Within HSE06 ΔSCF on r2SCAN+rVV10 geometries, an N atom (in C6H4N3; bonded to C and N, and to Hf of the surface) of reacted benzotriazole (split into C6H4N3 (on Hf) and H (on O)) on bare monoclinic HfO2(-111) (coverage 0.76 per nm²) (remark: its lab check passed, but had no case like this; other products may be lower) is found to have a N 1s binding energy (referenced to the vacuum level of the adsorbate-free surface, calibrated to one measured line) of 404.50 eV.
An N atom (in a molecule with no bond to the surface; bonded to H, C and Si; donating an H bond to O) of intact adsorbed SiH2(NHtBu)2 on hydroxylated α-Al2O3(0001), with 15.3 bridging OH per nm² (coverage 0.73 per nm²) was studied in PBEsol ΔSCF on r2SCAN+rVV10 geometries (remark: its lab check passed, but had no case like this), where its N 1s binding energy (referenced to the vacuum level of the adsorbate-free surface, calibrated to one measured line) equals 402.52 eV.